Calculated properties

According to AM05, CHf2Ru (P63/mmc) has a density of states within about 0.2 eV of the Fermi level of 0.618 states/eV per atom.